Computed values

[DFT-r2SCAN] Ni₄RbAs₃ in P4/mmm, tetragonal: optical absorption per unit volume of a small spherical particle in water between 400 and 700 nm = 27 μm²/μm³, optical absorption per unit volume of a small spherical particle in water between 700 and 1350 nm = 6.5 μm²/μm³
[DFT-r2SCAN] Zr₅Ge₄ in P6₃/mcm, hexagonal: optical absorption per unit volume of a small spherical particle in water between 400 and 700 nm = 13 μm²/μm³, optical absorption per unit volume of a small spherical particle in water between 700 and 1350 nm = 4.9 μm²/μm³